DFT results

compound; symmetry; system; theory; remark; result
amorphous phase of InGaZnO4 (270 K/ps quench); -; "In atom (with a share of the trapped electrons; neighbours O at 2.22, 2.24 and 2.36 Å; nearest metal Ga at 3.05 Å; 2.69 Å from the defect) at interstitial H (charge -1; as a hydroxyl; nearest metals Zn at 2.5 Å, In at 2.5 Å, In at 2.7 Å, Zn at 2.7 Å and Zn at 2.8 Å)"; r²SCAN ΔSCF; "not checked against measurements; a learned potential made the glass; the structure isn't a minimum in HSE06; it may ionize in a larger cell; metals trap two of the electrons, and in HSE06 such forms are almost never as stable as charge +1; includes a lasting rearrangement of the glass; without the cell's charged background, about 0.2 eV higher per unit of positive charge"; In 3d chemical shift in binding energy, referenced to the average of all In sites in the defect-free film -0.73 eV
rutile tin dioxide; -; substitutional Al on the Sn site, charge +1, spin 1, about C1 symmetry, nucleus: Al with 6 O at 1.84 to 2.10 Å, part of the defect, 2.09 Å from the atom with the most spin; PBEsol on HSE06 geometries; "not a gapped ground state in this method; the isotropic part lacks core polarization"; "isotropic component of the aluminum-27 hyperfine interaction -10.8 MHz; axial part b of the aluminum-27 hyperfine interaction (A∥ = A_iso + 2b) -0.23 MHz"
wurtzite AlN; P63mc; interstitial C, net spin 1 μB at charge +1 and 2 μB at charge 0; r2SCAN; "the spin is unsure; such energies were too low in their lab check"; "vertical emission energy for recombination of a conduction band electron with the defect in charge state +1 1.70 eV; vertical optical ionization energy, electron to the conduction band, initial charge state 0 3.74 eV; vertical luminescence energy for valence-band hole capture, initial defect charge 0 1.16 eV; vertical valence-band-to-defect transition energy, initial charge +1 3.20 eV"
the reaction Ir(EtCp)(cod)* → Ir(EtCp)* + cod* on Ir(111) precovered with 7.4 O per nm²; -; 1.61 nm² cell, cod: 1,5-cyclooctadiene; harmonic transition-state theory on optB88-vdW//rev-vdW-DF2; "the same calculation in rev-vdW-DF2 missed its lab check on clean surfaces' barriers; includes a transfer of charge that depends on the cell, and is probably overstated; DFT didn't follow the whole path; may be too fast, as any rise to the separated fragments isn't counted"; "log10(k1/s⁻¹), forward step, T = 200 °C -4.9; log10(k1/s⁻¹), forward step, T = 300 °C -1.6; log10(k1/s⁻¹), forward step, T = 400 °C 0.7"
dissociation of adsorbed CH3OH into adsorbed CH2OH and H on Ru(0001) at an EtCp precoverage of 1.9 nm⁻²; -; slab area 1.59 × 10⁻¹⁴ cm² per cell; RPBE//rev-vdW-DF2; "it binds differently on the clean surface; the clean surface's cell may differ in width"; change in transition-state energy from the clean surface, with both energies relative to the gas 0.53 eV
amorphous SiO2 bearing 4.1 OH per nm², with adsorbed H2Se; -; 0.69 intact molecules per nm²; r²SCAN+rVV10; "one small patch, and a learned potential made the glass; the surface is metastable, as it has a lower form"; "shortest H-bond distance r(H···Se), surface O-H donor 2.38 Å; maximum adsorption-induced Se–H bond length change 0.004 Å"
Cu2O(100) with 5.6 bridging OH per 100 Å² (model for the native oxide on copper); -; (ethylcyclopentadienyl)(pyrrolyl)ruthenium adsorbed, 1.43 nm² of surface per supercell; r²SCAN+rVV10; -; "change in surface dipole moment per simulation cell upon adsorption (positive when its positive end faces outward) 0.53 e Å; zero-point correction to the adsorption energy, ΔE_ZPE 0.02 eV; ΔS_ads^harm at 250 °C, 1 bar -193 J/(mol K)"
hexagonal La2O3; P-3m1; vacancy of O, charge +1, spin 1/2, on the O site with 6 La at a mean 2.73 Å, about D3d symmetry, nucleus: O with 4 La at 2.36 to 2.48 Å, 2.36 Å from the atom with the most spin, mean of 6 alike; HSE06; -; "isotropic hyperfine interaction with the oxygen-17 nucleus -2.50 MHz; oxygen-17 anisotropic hyperfine constant b, defined by A∥ = a + 2b -0.94 MHz; ¹⁷O nuclear quadrupole coupling e²Qq/h -0.81 MHz; EFG asymmetry parameter η 0.31; spin density integrated over the atom's Voronoi cell 0.035 electrons; l = 1 component of the spin population in the atom's PAW sphere 0.003 electrons"